First-principles data

With PBEsol on rescaled r2SCAN geometries, we obtain for P trapped at a vacancy of Si in NiSi (Pnma) (P next to 6 Ni and 2 Si, including the vacancy's formation, P taken from P2 gas, removed Si referred to the pure element) (remark: not checked against measurements) a solution energy E_sol excluding zero-point energy of -0.95 eV and an E_sol incl. r2SCAN ZPE of -0.91 eV. With PBEsol on rescaled r2SCAN geometries, we obtain for the bound O–vacancy pair, with the vacancy on the Ti site, in Si2Ti (Fddd) (O coordinated by 2 Si, vacancy formation energy included, O from H2O releasing H2, removed Ti referenced to elemental Ti) (remark: not checked against measurements) a solution energy E_sol excluding zero-point energy of 4.25 eV and an E_sol incl. r2SCAN ZPE of 4.03 eV. With r2SCAN, we obtain for a Cu dopant on a Ti site in CTi (Fm-3m) (element-rich limits at μi = μi(pure element) or where a vacancy formation energy reaches zero, other compounds neglected) (remark: not checked against measurements) a Cu impurity formation energy in the Ti-rich limit, referenced to bulk Cu of 5.31 eV and a Cu impurity formation energy in the C-rich limit, referenced to bulk Cu of 4.51 eV. Calculations on one HCl molecule in amorphous BN with sp² bonding (energetically preferred site in one glass model, centered 3.07 Å from the nearest atom of the unperturbed network, closest approach H–N at 1.77 Å) with rev-vdW-DF2 on r2SCAN+rVV10 geometries (remark: not checked against measurements; the glass is a bond-switching model; for the intact gas, which may also react with the glass) yield an E(host + dissolved gas) − E(host) − E(free gas) of -0.60 eV. With PBEsol on r2SCAN geometries, we obtain for a Ta dopant on a Co site in CoSi2 (Fm-3m) (remark: not checked against measurements) a solution energy of Ta relative to bulk Ta and bulk Co of 3.18 eV. Calculations on an added molybdenum atom in amorphous SiOₓ at x = 1.5 (charge state q = +1, electron chemical potential at midgap, average over the cells' most stable sites) with HSE06 on r2SCAN geometries (remark: not checked against measurements; the glass is a bond-switching model; the glass settled further in some cells) yield an insertion energy relative to an isolated Mo atom of -1.11 eV. Calculations on one H2O molecule in a-C:H with a hydrogen content of 36 at.% (simulation cell C96H54) (lowest-energy site in one cell, centered 2.59 Å from the nearest atom of the pristine glass, shortest H–H contact 2.25 Å) with PBE0-D3(BJ) on r2SCAN+rVV10 geometries (remark: not checked against measurements; the glass is a bond-switching model; for the intact gas, which may also react with the glass) yield an E(host + dissolved gas) − E(host) − E(free gas) of -0.47 eV. Calculations on a single interstitial Co atom in a-Si2N2O (charge state q = +1, electron chemical potential at midgap, average over the cells' most stable sites) with HSE06 on r2SCAN geometries (remark: not checked against measurements; a learned potential made the glass; the guest binds to a flaw of the glass in some cells) yield an insertion energy relative to an isolated Co atom of -2.00 eV.